DFT results

Compound & Space group & System & Theory & Remark & Result & measured \\
\hline
B2 NiBe & - & wavelength: 555, thickness: 10 & PBEsol, for the best-conducting or the mean polarisation & above a zero of ε1 at 3.97 eV that is too damped to count & energy of the lowest plasmon for the best-conducting or the mean polarisation 18.74 eV & - \\
Cs₂SiF₆ & Fm3̄m & - & HSE & - & formation energy -3.3 eV per atom & formation enthalpy -2801 kJ/mol (298 K) \\
LaMgO(BO3) & P21/c & - & r²SCAN & - & magnetic moment 0.0 μB per atom & - \\
sodium aluminum sulfide (NaAlS₂) & R3̄m & temperature: 300, bands: hse06, carriers: holes, doping: 19 & phonons at Γ and the response to a field (r2SCAN) & - & static permittivity, as AMSET was given it 11.1; polar phonon's effective energy 48 meV & - \\
magnesium ruthenium hydride (Mg₂RuH₆) & Fm3̄m & - & a thermal average over PBEsol's bands (fitted to HSE06's, with spin-orbit coupling) & - & holes' conductivity mass on HSE06's bands 13.825 mₑ & - \\
MgRh2Al & Fm-3m & - & GGA-PBEsol & - & phonon-limited resistivity at 300 K along the best direction 2.90 μΩ cm; ratio of the highest to the lowest resistivity by direction 1.00; phonon-limited resistivity at 77 K by Ziman's formula 0.38 μΩ cm; rise of the phonon-limited resistivity with temperature at 300 K 0.379 % per K; Drude lifetime of the electrons at 300 K 44.7 fs; plasma energy in PBEsol 6.14 eV & - \\
sodium tin vanadium oxide (NaSnVO₄) & Cmcm & - & r2SCAN with spin-orbit coupling & - & spin splitting at the valence edge in r2SCAN 0.000 meV; Rashba coefficient of the valence edge in r2SCAN 0.00 eV Å; spin splitting at the conduction edge in r2SCAN 0.000 meV; Rashba coefficient of the conduction edge in r2SCAN 0.00 eV Å; valley splitting of the valence edge in r2SCAN 0.000 meV & - \\
CaGeI₄ & Pmma & - & r²SCAN & - & holes' distance to the next band at their edge 0.88 eV; electrons' least distance to the next band, among the states near their edge 2.00 eV; holes' least distance to the next band, among the states near their edge 0.65 eV; mean hole mass within the layers in r2SCAN 0.49 mₑ & - \\
potassium molybdenum oxide (K₂MoO₄) & C2/m & - & r²SCAN & - & formation energy -2.3 eV per atom & formation enthalpy -1499 kJ/mol (monoclinic) \\
Na₂C₂O₄ & P2₁/c & - & HSE & - & calculated least direct gap 5.20 eV & - \\
uranium titanium niobium oxide (UTiNb₂O₁₀) & Fddd & - & r²SCAN & - & static dielectric constant 37 & - \\
YGeAsO₆ & P312 & - & HSE & - & calculated least direct gap 6.38 eV; density 5.48 g/cm³ & - \\
cesium calcium iodide (Cs₂CaI₄) & I4/mmm & - & r2SCAN+rVV10 & - & change of the mean refractive index with pressure 41.83 10⁻³ per GPa; largest acousto-optic figure of merit for longitudinal sound 45.2 10⁻¹⁵ s³/kg; largest Brillouin figure n⁷p²/ρv 428.2 10⁻⁹ m² s/kg & - \\
barium palladium arsenide (BaPdAs₂) & Cmcm & - & r²SCAN & - & share of sunlight that a flat surface absorbs 46 %; plasmonic quality −ε1/ε2 at 633 nm 0.19; reflectance at 633 nm 53 %; transmittance of daylight through a film 10 nm thick 46 %; contrast of the reflectance between polarisations at 633 nm 26 points; mean ε2 of the transitions between bands from 800 to 2500 nm 24.3 & - \\
barium hafnium oxide (Ba₂HfO₄) & Pnma & - & r²SCAN & without LO-TO splitting & highest zone-center phonon 722 cm⁻¹ & - \\
NaBiTi2O6 & P4mm & - & r²SCAN & - & density 5.99 g/cm³; energy above competing phases 60 meV/atom; cohesive energy 5.57 eV/atom & Na0.5Bi0.5TiO3 (alloy, rhombohedral perovskite, R3c): density 6.01 g/cm³ (ceramic, X-ray density, powder XRD Rietveld) \\